Calculated properties

CsIF$_{4}$ (No. 140) / r2SCAN / electron mass (in the ab plane): 1.1 m_e / electron mass (along c): 1.2 m_e
MnSe$_{2}$O$_{6}$ (No. 14) / r2SCAN+U / electron mass (at 11° from c): 1.2 m_e / electron mass (along b): 1.5 m_e / electron mass (at 11° from the normal to the bc plane): 1.6 m_e
β-LiUO2(AsO4) (P-1) / r2SCAN / electron mass (along a): 49 m_e
PuMnAgO$_{6}$ (No. 163) / r2SCAN / electron mass (in the ab plane): 7.0 m_e
AlOF (No. 59) / r2SCAN+rVV10 / electron mass (along a): 0.45 m_e / electron mass (along c): 0.49 m_e / electron mass (along b): 0.52 m_e
Gd2RuO6 (C2/c) / r2SCAN / electron mass (at 6° from c): 5.4 m_e
Mo$_{2}$LuKO$_{8}$ (No. 60) / r2SCAN / electron mass (along c): 3.7 m_e / electron mass (along a): 3.8 m_e / electron mass (along b): 22 m_e
TbLiK$_{2}$Cl$_{6}$ (No. 14) / r2SCAN+rVV10 / electron mass (along b): 5.5 m_e / electron mass (at 15° from the normal to the ab plane): 7.0 m_e / electron mass (at 15° from a): 16 m_e
CrPb$_{2}$CsBr$_{8}$ (No. 2) / r2SCAN+U+rVV10 / electron mass (at 12° from c): 8.1 m_e / electron mass (at 24° from [110]): 19 m_e
ScRb$_{3}$Sb$_{2}$Te$_{6}$ (No. 12) / r2SCAN+rVV10 / electron mass (along a): 0.38 m_e / electron mass (along b): 0.38 m_e / electron mass (normal to the ab plane): 7.5 m_e
Pd$_{2}$AgLiF$_{8}$ (No. 65) / r2SCAN / electron mass (along a): 0.96 m_e / electron mass (along b): 3.5 m_e / electron mass (along c): 4.5 m_e
CrNa$_{4}$O$_{5}$ (No. 79) / r2SCAN / electron mass (in the ab plane): 18 m_e
C$_{8}$H$_{20}$NiO$_{8}$ (No. 2) / r2SCAN+rVV10 / electron mass (along a): 36 m_e
Fe$_{2}$PbCsBr$_{8}$ (No. 8) / r2SCAN+U+rVV10 / electron mass (along b): 36 m_e / electron mass (along a): 37 m_e
NiCaKCl$_{6}$ (No. 5) / r2SCAN+U+rVV10 / electron mass (along b): 4.4 m_e
ZnCoPO$_{5}$H (No. 2) / r2SCAN+U / electron mass (at 18° from [011]): 50 m_e